First-principles data

crystal	system	method	remark	result
methylated a-SiO2 slab modeling SiOCH, bearing 2.8 Si-CH3 groups and 1.4 OH groups per nm²	reaction O-H* + SiMe3(NMe2) → O-SiMe3* + HNMe2 (SiMe3(NMe2) = (dimethylamino)trimethylsilane), 1.45 nm² cell, gas at 10 Pa	transition-state theory on optB88-vdW//r2SCAN+rVV10	r2SCAN+rVV10 missed its lab check on sticking probabilities; one patch of a glass that a learned potential made; the slab may have a lower form	Arrhenius activation energy referenced to the adsorbed state at 250 °C 0.55 eV; log10 of the first-order rate constant for reaction of the adsorbed species, in s⁻¹, at 250 °C 6.6; log10 kr (reverse reaction, kr in s⁻¹) at 250 °C -0.5; log10 of the reaction probability per surface collision at 250 °C -3.1
amorphous Si3N4 with surface densities of 4.3 NH2 and 4.3 NH per nm²	reaction [C2H3O2]* + Mo(PhEt)2 → [C2H3O2]Mo(PhEt)* + PhEt (Mo(PhEt)2 = bis(ethylbenzene)molybdenum) at a full inhibitor layer of acetic acid (bound by AcOH + NH2* → C2H3O2* + NH3; 4.3 per nm²), less one molecule per cell,, 1.16 nm² cell, gas at 10 Pa	transition-state theory on rev-vdW-DF2//r2SCAN+rVV10	not checked against measurements; from a constrained structure, not a true saddle; its edge-sharing tetrahedra may be unusually reactive; one patch of a glass that a learned potential made; the constraint may raise the top; the slab has a lower form; with estimated vibrations	Arrhenius activation energy referenced to the adsorbed state at 250 °C 1.93 eV; log10 of the first-order rate constant for reaction of the adsorbed species, in s⁻¹, at 250 °C -7.1; log10 of the reaction probability per surface collision at 250 °C -17.9
bare W(110)	reaction HfCl4 → HfCl3* + Cl* at a full inhibitor layer of 1-hexene (bound by BuCHCH2 → C6H11* + ½ H2; 3.4 per nm²), less one molecule per cell,, 1.48 nm² cell, gas at 10 Pa	transition-state theory on rev-vdW-DF2//r2SCAN+rVV10	not checked against measurements; from a constrained structure, not a true saddle; the inhibitors move aside, over an unknown barrier; the top may be a constrained point on the way into the layer; with estimated vibrations	Arrhenius activation energy referenced to the adsorbed state at 250 °C 0.21 eV; log10 of the first-order rate constant for reaction of the adsorbed species, in s⁻¹, at 250 °C 10.1; log10 kr (reverse reaction, kr in s⁻¹) at 250 °C 3.8; base-10 logarithm of the per-site forward rate in s⁻¹ at 250 °C, assuming no reverse reaction 2.0